Computed values

Crystal; Case; Functional; Remark; ¹¹⁵In NQCC (C_Q) [MHz]; EFG asymmetry parameter η
amorphous InZnO_x (In/Zn = 5/1); "In atom (neighbours O at 2.03, 2.03, 2.16, 2.21 and 2.30 Å; nearest metal In at 3.11 Å; 2.54 Å from the defect) at interstitial H (charge +1; as a hydroxyl; nearest metals In at 2.5 Å, In at 2.6 Å, In at 2.7 Å, In at 2.8 Å and Zn at 2.9 Å)"; LAK on r²SCAN geometries; "such values missed their lab check, which had only other elements; a learned potential made the glass"; -322; 0.49